Hartree-Fock gives Rh substituting for Cu in Cu2ZnSnSe4 [I-42m] (25% Rh) a net spin moment of the cell of 2 μB and a largest spin moment on one atom of 1.720 μB.
r2SCAN predicts that the (010) surface of La3Ni3Ge2 [Cmcm] (10.3 Å film) has a work function of 2.30 eV.
HSE06 gives a neutral Pt vacancy (6-fold site) in Sr2CaPt8Pd [C2/m] (36-atom cell, from the pure elements) (remark: doubtful: it includes the strain energy of another functional's geometry) a defect formation energy of 0.85 eV.
PBEsol gives In4Pd5Zr(101) [P4/mmm] (film 13.0 angstroms in thickness) a mean distance to the nearest neighbour of 2.745 Å, a distance between the film's outermost nuclei of 12.02 Å and a shortest distance between two atoms of 2.663 Å.
MACE-MPA-0 (machine-learned potential) predicts that a neutral Ru vacancy (next to 2 Pt and 10 Ru) in Ru5Pt [P-62m] (36-atom cell, Ru-rich) has a defect formation energy of 2.23 eV.
r2SCAN gives the (111) surface of Co3Si [Pm-3m] (11.9 Å film) a surface energy of 1.86 J/m2.
r²SCAN+rVV10 gives a neutral Te vacancy (next to 3 Sb) in a sheet of ScSbSe2Te (30-atom cell, μi = μi(pure element)) (remark: doubtful: it includes the strain energy of another functional's geometry) a defect formation energy of 1.65 eV.
optB86b-vdW gives a sheet of Sn2Te2Se [R-3m] (2 layers) (remark: doubtful: the k-mesh, or the interpolation on it, may be too coarse) a density of states within about 0.2 eV of the Fermi level of 0.486 states/eV per atom.